First-principles data

crystal & symmetry & case & method & remark & E_f [eV] \\
\hline
Hf5ZrN4O6 & Cm, No. 8 & neutral Hf vacancy (V_Hf) (site 3 of 5), vs. pure elements, 32 atoms/cell & r2SCAN & - & 13.99 \\
CoAl2 & P4/mmm, No. 123 & neutral native Co interstitial (Co_i), 24-site supercell, μ_Al at the Al-rich limit & HSE06 & doubtful: it includes the strain energy of another functional's geometry & 0.38 \\
YGaO3 & C2/c & neutral O vacancy (site 1 of 3), 40-atom cell, from the pure elements & r²SCAN+D3(BJ) & - & 5.38 \\
fluorite-type VH2 & - & neutral H vacancy (Vac_H), 24-site supercell, μ_V at the V-rich limit & HSE06 & doubtful: it includes the strain energy of another functional's geometry & 0.08 \\
VSnS4 & P2/c, No. 13 & neutral S-on-Sn antisite defect (S_Sn), vs. pure elements, 24 atoms/cell & LDA & doubtful: it includes the strain energy of another functional's geometry & 1.82 \\
Y2IrNi & Fm-3m, No. 225 & neutral Ni vacancy (V_Ni), vs. pure elements, 32 atoms/cell & PET-OMat-S (machine-learned potential) & - & 0.34 \\
Sc6SiAs2Se3 & C2/m, No. 12 & neutral Se vacancy (V_Se) (site 1 of 2), vs. pure elements, 36 atoms/cell & r2SCAN & - & 4.44 \\
FeNi6Ge & P4/mmm, No. 123 & neutral Ni-on-Ge antisite defect (Ni_Ge), vs. pure elements, 32 atoms/cell & MACE-MPA-0 (machine-learned potential) & - & 1.15 \\
CaZrFe4Si4 & P4/mmm, No. 123 & neutral Zr-on-Fe antisite defect (Zr_Fe), vs. pure elements, 40 atoms/cell & r2SCAN & doubtful: the cell isn't fully relaxed & 0.81 \\
Fr2AsCl5 & I4mm, No. 107 & neutral Cl vacancy (V_Cl) (site 1 of 2), vs. pure elements, 32 atoms/cell & PBEsol & - & 2.06 \\
La3Ru2 & R-3c, No. 167 & neutral La vacancy (V_La), 30-site supercell, μ_La at the La-rich limit & r²SCAN+SOC & doubtful: it includes the strain energy of another functional's geometry & 2.48 \\
CaRuIrSi2 & I-4m2 & neutral Ir vacancy, 25-atom cell, from the pure elements & PBEsol & - & 3.15 \\
PdTe4 & P-1, No. 2 & neutral H interstitial (H_i), 30-site supercell, μ_Pd at the Pd-rich limit & r²SCAN+D3(BJ) & doubtful: it includes the strain energy of another functional's geometry & 0.31 \\
Ti5Ru4Ga & P4/mmm, No. 123 & neutral Ru-on-Ga antisite defect (Ru_Ga), vs. pure elements, 40 atoms/cell & PBEsol & - & -0.63 \\
Ag3VS3Se & R3m, No. 160 & neutral native Ag interstitial (Ag_i), vs. pure elements, 32 atoms/cell & TM & doubtful: it includes the strain energy of another functional's geometry & 0.86 \\
InGaAlSb3 & P3m1, No. 156 & neutral F interstitial (F_i), vs. pure elements, 36 atoms/cell & PBEsol & - & -3.21 \\
Sr3PtSn3 & P-1, No. 2 & neutral N interstitial (N_i), vs. pure elements, 28 atoms/cell & vdW-DF2 & doubtful: it includes the strain energy of another functional's geometry & 0.16 \\
Nb2W2S7Te & P3m1, No. 156 & neutral O interstitial (O_i), vs. pure elements, 36 atoms/cell & SCAN+rVV10 & doubtful: it includes the strain energy of another functional's geometry & -2.62 \\
Sr2LaRh & Cm & neutral Rh vacancy, 36-atom cell, from the pure elements & HSE06 & doubtful: it includes the strain energy of another functional's geometry & 1.18 \\
Co4SnSb12 & Im-3 & neutral Sb vacancy, 34-atom cell, from the pure elements & PET-OMat-S (machine-learned potential) & - & -0.58 \\
Ca3Y3AgS8 & R-3m, No. 166 & neutral Y vacancy (V_Y), vs. pure elements, 30 atoms/cell & r2SCAN & - & 6.30 \\
Ag4SnSe5 & I4/m & neutral Ag vacancy, 40-atom cell, from the pure elements & HSE06 & doubtful: it includes the strain energy of another functional's geometry & 0.80 \\
TlPdF3 & Pm-3m, No. 221 & neutral F vacancy (V_F), vs. pure elements, 40 atoms/cell & HSE06 & doubtful: it includes the strain energy of another functional's geometry & 1.55 \\
Zr4AuGa & P4/mcc, No. 124 & neutral native Ga interstitial (Ga_i), vs. pure elements, 24 atoms/cell & LDA & doubtful: it includes the strain energy of another functional's geometry & 0.38 \\
cubic perovskite TlMnCl3 & - & neutral Cl vacancy (V_Cl), vs. pure elements, 30 atoms/cell & r²SCAN+rVV10 & - & 4.46 \\
InAlAsSb & Cm, No. 8 & neutral As-on-In antisite defect (As_In) (next to 4 Sb), vs. pure elements, 32 atoms/cell & HSE06 & doubtful: it includes the strain energy of another functional's geometry & 1.50 \\
Cd5Zn3Se6Te2 & R3m, No. 160 & neutral Se vacancy (V_Se) (site 6 of 6), vs. pure elements, 48 atoms/cell & HSE06 & - & 3.14 \\
SnPtS4 & P3m1, No. 156 & neutral native Sn interstitial (Sn_i), vs. pure elements, 24 atoms/cell & MACE-MPA-0+D3(BJ) (machine-learned potential) & - & 1.04 \\
Mn3CuSn2S8 & R3m, No. 160 & neutral Mn-on-Sn antisite defect (Mn_Sn) (6-fold site), vs. pure elements, 28 atoms/cell & PBEsol & - & -0.47 \\
HfTi6Sn4 & R-3m, No. 166 & neutral Ti-on-Hf antisite defect (Ti_Hf), vs. pure elements, 44 atoms/cell & r2SCAN & - & 0.43 \\
Sc3Ir2Zn & P4/mmm, No. 123 & neutral Ir-on-Sc antisite defect (Ir_Sc) (14-fold site), vs. pure elements, 24 atoms/cell & PET-MAD-S 1.6 (machine-learned potential) & - & 1.51 \\
Hf7TiC8 & C2/m, No. 12 & neutral C vacancy (V_C) (site 3 of 3), vs. pure elements, 32 atoms/cell & PBEsol & - & 1.36 \\